Calculated properties

Crystal & Symmetry & Theory & Ionization potential [eV] \\
\hline
trigonal InS$_{3}$Si(0001) slab & P$\bar{3}$1m, No. 162 & DFT (r2SCAN) & 6.56 \\